Computed values

* α-cristobalite SiO2(101) surface with 2.4 OSi(CH3)3 and 2.4 OH groups per nm², Cl atom (bonded to B; one of 3 alike) of intact adsorbed BCl3, 0.61 nm⁻² coverage: PBEsol ΔSCF on r2SCAN+rVV10 geometries (remark: its lab check passed, but had no case like this; one of several forms of this termination; at best metastable, as a reacted form is lower) core-level Cl 2p3/2 binding energy (from the vacuum level of the adsorbate-free surface, calibrated to one measured line) 204.26 eV
* bare Si(100), with buckled dimers (p(2×2)), Cl atom (bonded to Ga, and to Si of the surface; one of 2 alike) of intact adsorbed GaCl3, coverage 0.85 per nm²: HSE06 ΔSCF on r2SCAN+rVV10 geometries (remark: its lab check passed, but had no case like this; partly dissociated, with a bond stretched by over 18%; at best metastable, as a reacted form is lower) core-level Cl 2p3/2 binding energy (from the vacuum level of the adsorbate-free surface, calibrated to one measured line) 204.23 eV
* pristine surface of amorphous InGaZnO4, Cl atom (bonded to B) of intact adsorbed BCl3, 0.86 nm⁻² coverage: HSE06 ΔSCF on r2SCAN+rVV10 geometries (remark: its lab check passed, but had no case like this; one small patch, and a learned potential made the glass; partly dissociated, with a bond stretched by over 18%; at best metastable, as a reacted form is lower) core-level Cl 2p3/2 binding energy (from the vacuum level of the adsorbate-free surface, calibrated to one measured line) 205.29 eV
* amorphous Al2O3 with 7.2 F per nm², Cl atom (bonded to Si, and to Al of the surface) of intact adsorbed SiH2Cl2, coverage 0.90 per nm²: HSE06 ΔSCF on r2SCAN+rVV10 geometries (remark: its lab check passed, but had no case like this; one small patch, and a learned potential made the glass; the surface is metastable, as it has a lower form) core-level Cl 2p3/2 binding energy (from the vacuum level of the adsorbate-free surface, calibrated to one measured line) 206.86 eV
* bare MgO(100), Cl atom (bonded to Mg of the surface; accepting an H bond from O) of reacted HCl (split into Cl (on Mg) and H (on O)), coverage 0.71 per nm²: r2SCAN ΔSCF on r2SCAN+rVV10 geometries (remark: its lab check passed, but had no case like this; other products may be lower) core-level Cl 2p3/2 binding energy (from the vacuum level of the adsorbate-free surface, calibrated to one measured line) 202.05 eV
* adsorbate-free CoSi2(111) cut to expose an intact Si-Co-Si sandwich layer, Cl atom (bonded to Si and Co of the surface) of reacted SiMeCl3 (split into CH3Cl2Si (on Co and Si) and Cl (on Co and Si)), 0.91 nm⁻² coverage: RPBE ΔSCF on r2SCAN+rVV10 geometries (remark: its lab check passed, but had no case like this; other products may be lower) core-level Cl 2p3/2 binding energy (from the Fermi level, calibrated to one measured line) 198.88 eV
* bare Cu(111), Cl atom (bonded to As; one of 2 alike) of intact adsorbed AsCl3, coverage 1.14 per nm²: r2SCAN ΔSCF on r2SCAN+rVV10 geometries (remark: its lab check passed, but had no case like this; at best metastable, as a reacted form is lower) core-level Cl 2p3/2 binding energy (from the Fermi level, calibrated to one measured line) 198.30 eV
* uncovered (0001) face of ruthenium, Cl atom (bonded to 3 Ru of the surface) of reacted AlCl3 (split into AlCl2 (on Ru) and Cl (on Ru)), 0.99 nm⁻² coverage: r2SCAN ΔSCF on r2SCAN+rVV10 geometries (remark: its lab check passed, but had no case like this; other products may be lower) core-level Cl 2p3/2 binding energy (from the Fermi level, calibrated to one measured line) 198.80 eV
* amorphous HfO2 with 6.7 OH groups/nm², Cl atom (bonded to Hf, and to Hf of the surface) of intact adsorbed HfCl4, 0.84 nm⁻² coverage: PBEsol ΔSCF on r2SCAN+rVV10 geometries (remark: its lab check passed, but had no case like this; one small patch, and a learned potential made the glass) core-level Cl 2p3/2 binding energy (from the vacuum level of the adsorbate-free surface, calibrated to one measured line) 203.18 eV
* bare Ir(111), Cl atom (bonded to 3 Ir of the surface) of reacted SiCl2 (split into ClSi (on Ir) and Cl (on Ir)), coverage 0.98 per nm²: RPBE ΔSCF on r2SCAN+rVV10 geometries (remark: its lab check passed, but had no case like this; other products may be lower) core-level Cl 2p3/2 binding energy (from the Fermi level, calibrated to one measured line) 198.81 eV
* Mo(110), with half a layer of O in threefold hollows (2×1), Cl atom (bonded to Ti; one of 2 alike) of intact adsorbed TiCl4, coverage 0.89 per nm²: PBEsol ΔSCF on r2SCAN+rVV10 geometries (remark: its lab check passed, but had no case like this; partly dissociated, with a bond stretched by over 18%; at best metastable, as a reacted form is lower) core-level Cl 2p3/2 binding energy (from the Fermi level, calibrated to one measured line) 197.98 eV
* amorphous Ta2O5 with 4.7 OH groups/nm², Cl atom (in Cl2HHfO; bonded to Hf; accepting an H bond from O; one of 2 alike) of the adsorbed product of the step O-HfCl3* + H2O → O-HfCl2(OH)* + HCl (earlier: HfCl4 binds at O-H and loses Cl as HCl), 0.79 nm⁻² coverage: HSE06 ΔSCF on r2SCAN+rVV10 geometries (remark: its lab check passed, but had no case like this; one small patch, and a learned potential made the glass; the surface is metastable, as it has a lower form; the product may have lower forms) core-level Cl 2p3/2 binding energy (from the vacuum level of the adsorbate-free surface, calibrated to one measured line) 203.09 eV
* β-Si3N4(0001) surface with 6.0 NH2 and 6.0 NH groups per nm², Cl atom (bonded to Si; one of 2 alike) of intact adsorbed SiCl4, 0.67 nm⁻² coverage: HSE06 ΔSCF on r2SCAN+rVV10 geometries (remark: its lab check passed, but had no case like this) core-level Cl 2p3/2 binding energy (from the vacuum level of the adsorbate-free surface, calibrated to one measured line) 203.59 eV
* uncovered (111) face of rhodium, Cl atom (bonded to 3 Rh of the surface; one of 2 alike) of reacted InCl3 (split into ClIn (on Rh) and 2 × Cl (on Rh)), 1.01 nm⁻² coverage: r2SCAN ΔSCF on r2SCAN+rVV10 geometries (remark: its lab check passed, but had no case like this; other products may be lower) core-level Cl 2p3/2 binding energy (from the Fermi level, calibrated to one measured line) 198.63 eV
* bare NiSi(010), in the setting Pnma, whose b is the shortest axis, Cl atom (bonded to Si, and to Si of the surface) of intact adsorbed SiMeCl3, coverage 0.89 per nm²: PBEsol ΔSCF on r2SCAN+rVV10 geometries (remark: its lab check passed, but had no case like this; the thin slab distorts; the surface is metastable, as it has a lower form; at best metastable, as a reacted form is lower) core-level Cl 2p3/2 binding energy (from the Fermi level, calibrated to one measured line) 199.71 eV
* hydroxylated (001) surface of monoclinic ZrO2 with 7.5 bridging OH groups per nm², Cl atom (in Cl3Hf; bonded to Hf; one of 2 alike) of the adsorbed product of the step O-H* + HfCl4 → O-HfCl3* + HCl, 0.93 nm⁻² coverage: HSE06 ΔSCF on r2SCAN+rVV10 geometries (remark: its lab check passed, but had no case like this; the product may have lower forms) core-level Cl 2p3/2 binding energy (from the vacuum level of the adsorbate-free surface, calibrated to one measured line) 203.25 eV
* clean (10-10)-oriented AlN surface, Cl atom (bonded to Zr, and to Al of the surface; one of 4 alike) of intact adsorbed ZrCl4, 1.08 nm⁻² coverage: PBEsol ΔSCF on r2SCAN+rVV10 geometries (remark: its lab check passed, but had no case like this) core-level Cl 2p3/2 binding energy (from the vacuum level of the adsorbate-free surface, calibrated to one measured line) 204.40 eV
* gaseous silicon tetrachloride (SiCl4), Cl atom (bonded to Si; one of 4 alike), molecule in vacuo: PBEsol ΔSCF on r2SCAN+rVV10 geometries core-level Cl 2p3/2 binding energy (from the vacuum level, calibrated to one measured line) 206.69 eV, core-level Cl 2p3/2 binding-energy shift (relative to Cl bonded to H in gaseous HCl) -0.70 eV
* clean (10-10)-oriented GaN surface, Cl atom (in BCl2; bonded to B; one of 2 alike) of reacted BCl3 (split into BCl2 (on N) and Cl (on Ga)), 1.01 nm⁻² coverage: r2SCAN ΔSCF on r2SCAN+rVV10 geometries (remark: its lab check passed, but had no case like this; other products may be lower) core-level Cl 2p3/2 binding energy (from the vacuum level of the adsorbate-free surface, calibrated to one measured line) 205.68 eV
* GaAs(110), with one OH on each top Ga and one H on each top As, Cl atom (in Cl3Hf; bonded to Hf; Cl-Hf 2.36 Å) of the adsorbed product of the step O-H* + HfCl4 → O-HfCl3* + HCl, coverage 0.74 per nm²: PBEsol ΔSCF on r2SCAN+rVV10 geometries (remark: its lab check passed, but had no case like this; the surface is metastable, as it has a lower form; the product may have lower forms) core-level Cl 2p3/2 binding energy (from the vacuum level of the adsorbate-free surface, calibrated to one measured line) 203.12 eV
* clean (110)-oriented RuAl surface, Cl atom (in Cl2Si; bonded to Si, and to Ru of the surface) of reacted SiCl4 (split into Cl2Si (on Ru) and 2 × Cl (on Al and Ru)), 1.00 nm⁻² coverage: r2SCAN ΔSCF on r2SCAN+rVV10 geometries (remark: its lab check passed, but had no case like this; other products may be lower) core-level Cl 2p3/2 binding energy (from the Fermi level, calibrated to one measured line) 199.27 eV
* clean (100)-oriented TiN surface, Cl atom (in C3H7Cl2Si; bonded to Si, and to Ti of the surface; one of 2 alike) of reacted Si(nPr)Cl3 (split into C3H7Cl2Si (on Ti) and Cl (on Ti)), 0.86 nm⁻² coverage: PBEsol ΔSCF on r2SCAN+rVV10 geometries (remark: its lab check passed, but had no case like this; other products may be lower) core-level Cl 2p3/2 binding energy (from the Fermi level, calibrated to one measured line) 199.73 eV
* clean (110)-oriented NiAl surface, Cl atom (in ClSn; bonded to Sn, and to Al of the surface) of reacted SnCl4 (split into Cl3Sn (on Al and Ni) and Cl (on Al and Ni)), 1.08 nm⁻² coverage: PBEsol ΔSCF on r2SCAN+rVV10 geometries (remark: its lab check passed, but had no case like this; other products may be lower) core-level Cl 2p3/2 binding energy (from the Fermi level, calibrated to one measured line) 198.47 eV